Computed values

Calculations on AlFe2Zn in I4/mmm (spins antiparallel between neighbouring (110) planes) with BEEF-vdW yield a net magnetization of 0.14 μ_B/atom. Calculations on Fe7SnAl4 in P-3m1 with DFT (PBEsol) yield a net magnetization of 0.99 μ_B/atom. Calculations on CoMgMnPt in P-42m (+2% biaxial strain in (100), no Poisson relaxation) with DFT (PBEsol) yield a net magnetization of 1.08 μ_B/atom. Calculations on Fe3NiSi4 in R3 (under 5 GPa) with LAK yield a net magnetization of 0.27 μ_B/atom. With DFT (r2SCAN), we obtain for CrRhF6 in P-31c a net magnetization of 0.38 μ_B/atom. Calculations on MnO in R-3m (-3.6% biaxial strain in (0001), no Poisson relaxation) with DFT (r2SCAN) yield a net magnetization of 0.00 μ_B/atom. With mTASK, we obtain for Cr5RbS8 in C2/m a net magnetization of 1.07 μ_B/atom. With LAK, we obtain for CFe2Sc2Sn2 in C2/m (ferromagnetic configuration) a net magnetization of 0.80 μ_B/atom.